Q: What does DFT (r2SCAN) give for an extra In atom in amorphous La2O3 (charge 0, mean over cells' lowest sites) (remark: a learned potential made the glass; charge or spin leaves the guest in some cells)?
A: The net Bader charge of In is 0.32 e and the total magnetic moment is 1 Bohr magnetons.

Task: estimate the DFT (r2SCAN) result for Na$_{\mathrm{Zn}}$–In$_{\mathrm{Zn}}$ in wurtzite ZnO (charge 0, atom: In with 4 O at 2.02 to 2.09 Å, part of the defect).
Answer: ground-state q$_{Bader}$(In) 1.80 e

Q: What does r2SCAN on r2SCAN+rVV10 geometries give for an In atom (in C2H6In; bonded to 2 C, and to 2 F of the surface) of reacted InMe3 (split into C2H6In (on Al and F) and CH3 (on Al)) on (0001) surface of AlN with three fluorine atoms for every four outermost aluminum atoms (θ = 1.00 nm⁻²) (remark: the slab has an unscreened polarization field; other products may be lower)?
A: The ground-state partial charge on In from Bader analysis is 1.45 e, the Bader charge of In with the core hole (hole charge included) is 1.87 e and the adsorbate Bader electron gain in the core-hole state (overstates charge transfer) is 0.18.

Q: What does DFT (r2SCAN) give for an In$_{\mathrm{i}}$ center in Pd$_{2}$Si (P$\bar{6}$2m)?
A: The In Bader charge is 0.68 e, the μ(In) is 0 Bohr magnetons, the Ω$_{rel}$ is 23.8 Å³, the shortest In-Pd interatomic distance is 2.56 angstrom and the shortest In-Si interatomic distance is 2.86 angstrom.

Task: estimate the r2SCAN on r2SCAN+rVV10 geometries result for an In atom (in CH3In; bonded to C, and to 4 O of the surface) of the adsorbed product of the step O-H* + O-InMe2* → (O)2InMe* + CH4 (earlier: InMe3 binds at O-H and loses Me as CH4) on rutile SnO$_{2}$(110) hydroxylated to 4.7 terminal OH and 4.7 bridging OH per nm² (θ = 0.78 nm⁻²) (remark: the product may have lower forms).
Answer: ground-state partial charge on In from Bader analysis 1.71 e, Bader charge of In with the core hole (hole charge included) 2.12 e and adsorbate Bader electron gain in the core-hole state (overstates charge transfer) 0.38

Q: What does DFT (r2SCAN) give for migration of the indium interstitial in WC (P$\bar{6}$m2)?
A: The QTAIM charge of In in the ground-state configuration is 0.10 e, the magnetic moment of In in the lowest-energy state is 0 Bohr magnetons, the defect relaxation volume in the ground state is 22.0 Å³, the nearest indium-carbon separation in the lowest-energy state is 2.07 angstrom and the nearest indium-tungsten separation in the lowest-energy state is 2.34 angstrom.

Q: What does DFT (r2SCAN) give for In-for-Hf substitution in amorphous Hf$_{41}$Si$_{11}$N$_{48}$ (averaged over sites) (remark: a learned potential made the glass)?
A: The net Bader charge of In is 1.09 e, the QTAIM atomic volume of In is 16.2 Å³, the magnetic moment per In atom is 0 Bohr magnetons and the distance from In to its nearest neighbor is 2.20 angstrom.

Q: What does r2SCAN on r2SCAN+rVV10 geometries give for a surface In atom (bonded to 3 As, and to N of the adsorbate; 0.2 Å below the adsorbate-free surface's top heavy atom) beside the adsorbed product of the step SiMe3(NMe2) → SiMe3* + NMe2* on pristine InAs(110) (θ = 0.64 nm⁻²) (remark: the product may have lower forms)?
A: The ground-state partial charge on In from Bader analysis is 1.03 e and the Bader charge of In with the core hole (hole charge included) is 1.17 e.